Calculations on AgSi₄Ti₄ in C2/m, #12 with r2SCAN yield an elastic constant (C46) of 5.2 GPa.